{"compound": "AlCo7", "space_group": "Fm-3m", "system": "Ir replacing Co (Ir(Co)) (next to 12 Co), 1 out of 28", "method": "N12", "DOS near EF (about ±0.4 eV) [states/eV per atom]": 1.443, "degree of spin polarisation around EF [%]": -52.47, "M_tot per cell [μ_B]": 35.83, "maximum atom-resolved spin moment [μ_B]": 1.505}
{"compound": "Cu3AsS4", "space_group": "P-43m", "system": "Co replacing As (Co(As)), 1 out of 4", "method": "PBEsol", "DOS near EF (about ±0.4 eV) [states/eV per atom]": 0.482}